DFT results

According to ωB97M-V//ωB97X-D3(BJ), the gas-phase dissociation InH2(NMe2)⁻ → InH(NMe2) + H⁻ (remark: not checked against measurements) has a dissociation energy at 0 K of 2.77 eV.
At the ωB97M-V//ωB97X-D3(BJ) level, the gas-phase dissociation CuMe⁻ → Cu⁻ + CH3 (remark: not checked against measurements) shows a dissociation energy at 0 K of 1.67 eV.
At the ωB97M-V//ωB97X-D3(BJ) level, the unimolecular decomposition C2F3I⁻ → CF2 + CFI⁻ in vacuum (parent molecule: trifluoroiodoethylene) (remark: not checked against measurements) shows a dissociation energy at 0 K of 3.08 eV.
According to ωB97M-V//ωB97X-D3(BJ), the gas-phase dissociation MoCp2H⁺ → MoCpH⁺ + Cp (remark: not checked against measurements) has a dissociation energy at 0 K of 5.23 eV.
According to ωB97M-V//ωB97X-D3(BJ), the reaction MoF5(NH2)⁺(g) → MoF4(NH2)⁺(g) + F(g) (remark: not checked against measurements) has a dissociation energy at 0 K of 2.30 eV.
At the ωB97M-V//ωB97X-D3(BJ) level, gas-phase elimination of an atomic fluorine anion from SiF(NH2)⁻ to leave Si(NH2) (remark: not checked against measurements; the ion is at best metastable) shows a dissociation energy at 0 K of 2.66 eV.
According to ωB97M-V//ωB97X-D3(BJ), the gas-phase dissociation Ta(CH2Ph)Cl4⁺ → TaCl4⁺ + CH2Ph (remark: not checked against measurements) has a dissociation energy at 0 K of 1.01 eV.
At the ωB97M-V//ωB97X-D3(BJ) level, anion dissociation (SiF2Br⁻ → SiFBr⁻ + F, gas phase) (remark: not checked against measurements) shows a dissociation energy at 0 K of 6.47 eV.
At the ωB97M-V//ωB97X-D3(BJ) level, the gas-phase dissociation GeF4(OH2)⁺ (in loosely held pieces) → GeF4⁺ + H2O (remark: not checked against measurements; DFT may falsely share the charge between the ion's pieces) shows a dissociation energy at 0 K of 3.10 eV.
At the ωB97M-V//ωB97X-D3(BJ) level, gas-phase elimination of the NO⁻ anion from Fe(CO)2(NO)⁻ to leave Fe(CO)2 (remark: not checked against measurements; the double hybrid and the other functionals disagree; a ground state's spin is unsure; spin-contaminated) shows a dissociation energy at 0 K of 3.48 eV.
At the ωB97M-V//ωB97X-D3(BJ) level, the gas-phase dissociation V(OiPr)3⁺ → V(OiPr)2⁺ + OiPr (remark: not checked against measurements) shows a dissociation energy at 0 K of 3.92 eV.
According to ωB97M-V//ωB97X-D3(BJ), the gas-phase dissociation CClI3⁻ → CClI2 + I⁻ (remark: not checked against measurements) has a dissociation energy at 0 K of 0.50 eV.
According to ωB97M-V//ωB97X-D3(BJ), the gas-phase dissociation SiCl4(NHMe2)⁺ (in loosely held pieces) → SiCl3(NHMe2) + Cl⁺ (remark: not checked against measurements) has a dissociation energy at 0 K of 9.21 eV.
At the ωB97M-V//ωB97X-D3(BJ) level, the F⁻ + CHF2CF2CHF dissociation channel of the weakly bound gas-phase adduct CHF2CF2CHF2⁻ (parent molecule: 1,1,2,2,3,3-hexafluoropropane) (remark: not checked against measurements; the ion is at best metastable) shows a dissociation energy at 0 K of 1.59 eV.
According to ωB97M-V//ωB97X-D3(BJ), the gas-phase dissociation Pd(hfac)⁺ → Pd + hfac⁺ (rearranged) (hfac: hexafluoroacetylacetonato) (remark: not checked against measurements) has a dissociation energy at 0 K of 3.87 eV.
According to ωB97M-V//ωB97X-D3(BJ), the gas-phase dissociation SiMe(OEt)2⁻ → SiMe(OEt)⁻ + OEt (remark: not checked against measurements; a structure keeps a stray imaginary mode) has a dissociation energy at 0 K of 4.41 eV.
At the ωB97M-V//ωB97X-D3(BJ) level, the gas-phase dissociation GaH2Et⁺ → GaHEt + H⁺ (remark: not checked against measurements) shows a dissociation energy at 0 K of 8.11 eV.
According to ωB97M-V//ωB97X-D3(BJ), the reaction FeCl2(CO)⁺(g) → FeCl(CO)⁺(g) + Cl(g) (remark: not checked against measurements) has a dissociation energy at 0 K of 2.09 eV.
According to ωB97M-V//ωB97X-D3(BJ), the gas-phase dissociation RuOCl4⁺ (rearranged) → RuCl4⁺ + O (remark: not checked against measurements; unsure, as CCSD(T) disagrees) has a dissociation energy at 0 K of 2.64 eV.
At the ωB97M-V//ωB97X-D3(BJ) level, the gas-phase dissociation Ta(SH)3⁻ (rearranged) → Ta(SH)2 + SH⁻ (remark: not checked against measurements; a ground state's spin is unsure) shows a dissociation energy at 0 K of 4.83 eV.
According to ωB97M-V//ωB97X-D3(BJ), the gas-phase dissociation Sn(acac)⁺ → Sn⁺ + acac (acac: acetylacetonato) (remark: not checked against measurements) has a dissociation energy at 0 K of 4.98 eV.
According to ωB97M-V//ωB97X-D3(BJ), the gas-phase dissociation BCl2(NMe2)⁺ → BCl2 + NMe2⁺ (remark: not checked against measurements; a ground state's spin is unsure; the ion is taken intact, though it has a lower isomer) has a dissociation energy at 0 K of 5.14 eV.
At the ωB97M-V//ωB97X-D3(BJ) level, gas-phase elimination of an atomic sulfur anion from WSF3⁻ to leave WF3 (remark: not checked against measurements; a ground state's spin is unsure) shows a dissociation energy at 0 K of 5.08 eV.
According to ωB97M-V//ωB97X-D3(BJ), the gas-phase dissociation GaMe2(OCH2CF3)⁺ → GaMe(OCH2CF3)⁺ + CH3 (remark: not checked against measurements) has a dissociation energy at 0 K of 0.66 eV.
At the ωB97M-V//ωB97X-D3(BJ) level, anion dissociation (ReO2F2⁻ → ReO2F⁻ + F, gas phase) (remark: not checked against measurements) shows a dissociation energy at 0 K of 4.68 eV.
At the ωB97M-V//ωB97X-D3(BJ) level, the gas-phase dissociation SnMe(NMe2)3⁺ → SnMe(NMe2)2⁺ + NMe2 (remark: not checked against measurements) shows a dissociation energy at 0 K of 1.59 eV.
At the ωB97M-V//ωB97X-D3(BJ) level, the gas-phase dissociation ZnH(OEt)⁺ → Zn(OEt)⁺ + H (remark: not checked against measurements) shows a dissociation energy at 0 K of 2.55 eV.
At the ωB97M-V//ωB97X-D3(BJ) level, the gas-phase dissociation AuMe(C2H4)⁺ → AuMe + C2H4⁺ (remark: not checked against measurements) shows a dissociation energy at 0 K of 2.99 eV.
At the ωB97M-V//ωB97X-D3(BJ) level, the gas-phase dissociation WH2⁺ (rearranged) → WH + H⁺ (remark: not checked against measurements) shows a dissociation energy at 0 K of 8.05 eV.
According to ωB97M-V//ωB97X-D3(BJ), the gas-phase dissociation InMe(NHtBu)⁻ → In(NHtBu)⁻ + CH3 (remark: not checked against measurements) has a dissociation energy at 0 K of 2.35 eV.
At the ωB97M-V//ωB97X-D3(BJ) level, anion dissociation (CoCl(CO)2⁻ → Co(CO)2⁻ + Cl, gas phase) (remark: not checked against measurements; unsure, as CCSD(T) disagrees; spin-contaminated; a ground state's spin is unsure) shows a dissociation energy at 0 K of 4.81 eV.
According to ωB97M-V//ωB97X-D3(BJ), the gas-phase dissociation SnCl2(AsH3)⁻ (in loosely held pieces) → SnCl(AsH3)⁻ (as loosely held pieces) + Cl (remark: not checked against measurements) has a dissociation energy at 0 K of 4.18 eV.